DFT results

With RPBE ΔSCF on r²SCAN+rVV10 geometries, we obtain for an N atom (bonded to H and 2 C, and to Ru of the surface) of intact adsorbed HNMe2 on adsorbate-free Ru(0001) (surface coverage 0.99 nm⁻²) (remark: not checked against measurements) a core-level N 1s binding-energy shift (relative to N bonded to H and 2 C in gaseous HNMe2, after adding the adsorbate-free surface's work function) of -0.06 eV.

Calculations on an N atom (bonded to 2 C and Si, and to Ir of the surface; one of 2 alike) of intact adsorbed SiMe2(NMe2)2 on adsorbate-free Ir(111) (surface coverage 0.98 nm⁻²) with r²SCAN ΔSCF on r²SCAN+rVV10 geometries (remark: not checked against measurements) yield a N 1s core-level shift relative to N bonded to 2 C and Si in gas-phase SiMe2(NMe2)2 after adding the work function of the adsorbate-free surface of 1.50 eV, an initial-state part of the N 1s shift (relative to N bonded to 2 C and Si in gaseous SiMe2(NMe2)2, after adding the adsorbate-free surface's work function) of 4.12 eV and a final-state (screening) part of the N 1s shift (relative to N bonded to 2 C and Si in gaseous SiMe2(NMe2)2, after adding the adsorbate-free surface's work function) of -2.62 eV.

Calculations on an N atom (bonded to 2 C and Zr, and to Ga of the surface) of intact adsorbed ZrCp(NMe2)3 on bare amorphous InGaZnO4 (coverage 0.86 per nm²) with HSE06 ΔSCF on r²SCAN+rVV10 geometries (remark: not checked against measurements; one small patch, and a learned potential made the glass; at best metastable, as a reacted form is lower) yield a nitrogen 1s binding energy minus that of nitrogen bonded to 2 carbon atoms and one zirconium atom in gaseous ZrCp(NMe2)3 of 1.22 eV.

Calculations on an N atom (bonded to 3 Ga at 1.99 Å and 2 Al at 2.02 to 2.29 Å; 5.0 Å from the defect's centre; 4.0 Å into the Al0.25Ga0.75N from the interface at the N face (000-1) of GaN) at an N vacancy (charge +3; 0.9 Å into the GaN from the interface at the N face (000-1) of GaN) in a stack of pseudomorphic Al0.25Ga0.75N on GaN(0001) with HSE06 ΔSCF (remark: atoms' shifts narrowly missed their lab check; one small model of the interface; the alloy is an ordered stand-in; includes this model's interface dipole) yield a N 1s XPS chemical shift relative to the average binding energy inside defect-free GaN of 1.18 eV.

Calculations on an N atom (bonded to 3 Si at 1.69 to 2.14 Å; 2.7 Å from the defect's centre; 3.4 Å into the amorphous Si3N4 from the interface at the Ga face (0001) of GaN) at an N vacancy (charge -1; 3.7 Å into the amorphous Si3N4 from the interface at the Ga face (0001) of GaN) in a stack of Si3N4 on the polar planes of GaN with PBEsol ΔSCF on HSE06 geometries (remark: atoms' shifts narrowly missed their lab check; one small model of the interface; includes a wider rearrangement of the stack; atoms move off their sites; includes this model's interface dipole; not converged with the cell's size) yield a N 1s XPS chemical shift relative to the average binding energy inside defect-free GaN of -1.27 eV and a N 1s core-level shift in the initial-state approximation, relative to the average for atoms inside the GaN in the absence of the defect of -1.67 eV.

With r²SCAN ΔSCF on r²SCAN+rVV10 geometries, we obtain for an N atom (in C4H11NSi; bonded to 2 C and Si) of the adsorbed product of the step N-SiH2(NEt2)* + H → N-SiH2(NEtCHMe)* + H2 (earlier: SiH2(NEt2)2 binds at N-H and loses NEt2 as HNEt2) on β-Si3N4(0001) surface with 6.0 NH2 and 6.0 NH groups per nm² (surface coverage 0.67 nm⁻²) (remark: not checked against measurements; the product may have lower forms) a core-level N 1s binding-energy shift (relative to N bonded to 2 C and Si in gaseous SiH2(NEt2)2) of -0.61 eV, an initial-state part of the N 1s shift (relative to N bonded to 2 C and Si in gaseous SiH2(NEt2)2) of 0.30 eV and a final-state (screening) part of the N 1s shift (relative to N bonded to 2 C and Si in gaseous SiH2(NEt2)2) of -0.91 eV.

Calculations on an N atom (bonded to 2 C, and to Ga of the surface) of intact adsorbed pyridine on clean (110) surface of GaAs (surface coverage 0.74 nm⁻²) with PBEsol ΔSCF on r²SCAN+rVV10 geometries (remark: not checked against measurements; less sure, as electrons probably drifted into a level that the hole pulls down) yield a core-level N 1s binding-energy shift (relative to N bonded to 2 C in gaseous pyridine) of 0.11 eV.

Calculations on an N atom (in C6H18HfN3; bonded to 2 C and Hf) of the adsorbed product of the step Hf(NMe2)4 → Hf(NMe2)3* + NMe2* on clean (10-10) surface of AlN (surface coverage 1.08 nm⁻²) with HSE06 ΔSCF on r²SCAN+rVV10 geometries (remark: not checked against measurements; the product may have lower forms) yield a N 1s core-level shift with respect to N bound to 2 C and Hf in gas-phase Hf(NMe2)4 of -0.03 eV.

With PBEsol ΔSCF on r²SCAN+rVV10 geometries, we obtain for an N atom (in C11H24N3Zr; bonded to 2 C and Zr; accepting an H bond from O; one of 2 alike) of reacted ZrCp(NMe2)3 (turned into C11H24N3Zr (with H from the slab, on O)) on hydroxylated α-cristobalite SiO2(101) (single silanols, 4.9 OH/nm²) (surface coverage 0.61 nm⁻²) (remark: not checked against measurements; other products may be lower) a nitrogen 1s binding energy minus that of nitrogen bonded to 2 carbon atoms and one zirconium atom in gaseous ZrCp(NMe2)3 of 0.16 eV.

Calculations on an N atom (in C7H18NSi, which has no bond to the surface; bonded to H, 2 C and Si; donating an H bond to O) of reacted trimethyl(pyrrolidino)silane (turned into C7H18NSi (with H from the slab, with no bond to the surface)) on (111)-oriented TiN with O on every N site of the next growth layer and H attached to one of every three such O atoms (surface coverage 1.08 nm⁻²) with RPBE ΔSCF on r²SCAN+rVV10 geometries (remark: not checked against measurements; an idealized termination; other products may be lower; the hole is probably overscreened in this small cell; a charge-transfer final state, so the main line may lie higher) yield a core-level N 1s binding-energy shift (relative to N bonded to 2 C and Si in gaseous SiMe3(NC4H8), after adding the adsorbate-free surface's work function) of 1.80 eV.

Calculations on a C_B center in cubic BN (charge +1, atom: N with 1 C at 1.51 Å and 3 B at 1.60 Å, 1.5 Å from the defect) with HSE06 ΔSCF on r²SCAN geometries (remark: such values missed their lab check) yield a N 1s core-electron binding energy shift (ΔCEBE) relative to the pristine lattice of 1.80 eV.

With RPBE ΔSCF on r²SCAN+rVV10 geometries, we obtain for an N atom (bonded to 3 H, and to Mo of the surface) of intact adsorbed NH3 on adsorbate-free Mo(110) (surface coverage 0.89 nm⁻²) (remark: not checked against measurements) a XPS chemical shift of N 1s vs. N bonded to 3 H in NH3(g) (adsorbate-free surface work function added) of -0.99 eV.

Calculations on an N atom (bonded to N and O, and to Ni of the surface) of intact adsorbed N2O on clean (110) surface of NiAl (surface coverage 1.08 nm⁻²) with PBEsol ΔSCF on r²SCAN+rVV10 geometries (remark: not checked against measurements; at best metastable, as a reacted form is lower) yield a core-level N 1s binding-energy shift (relative to N bonded to N and O in gaseous N2O, after adding the adsorbate-free surface's work function) of -7.88 eV.

Calculations on the V_Ga–F_N center in wurtzite GaN (charge -1, atom: N with 3 Ga at 1.85 to 1.86 Å, 2.1 Å from the defect) with r²SCAN ΔSCF (remark: such values missed their lab check) yield a N 1s core-electron binding energy shift (ΔCEBE) relative to the pristine lattice of -1.86 eV, an initial-state contribution to the N 1s core-level shift relative to the perfect crystal of -1.90 eV and a core-hole screening component of the nitrogen 1s XPS chemical shift vs. the defect-free crystal of 0.04 eV.

With PBEsol ΔSCF on HSE06 geometries, we obtain for an N atom (bonded to 1 Al at 1.90 Å and 3 Ga at 1.96 Å; 1.0 Å into the Al0.5Ga0.5N from the interface at the Ga face (0001) of GaN) in a stack of pseudomorphic Al0.5Ga0.5N on GaN(0001) (remark: atoms' shifts narrowly missed their lab check; one small model of the interface; the alloy is an ordered stand-in; includes this model's interface dipole) a core-level shift (CLS) of N 1s from its mean binding energy at interior sites of the GaN of 0.02 eV, a nitrogen 1s binding energy shift excluding final-state effects, measured from the average line inside the GaN of -0.11 eV and a core-hole screening contribution to the N 1s shift with respect to the average line in the interior of the GaN of 0.13 eV.

With HSE06 ΔSCF on r²SCAN geometries, we obtain for the N_O–C_O center in sapphire (Al2O3) (charge +3, atom: N with 1 C at 1.29 Å and 3 Al at 1.93 to 2.15 Å, part of the defect) (remark: such values missed their lab check) a N 1s BE shift referenced to the nitrogen-on-oxygen defect with charge -1 of 5.53 eV.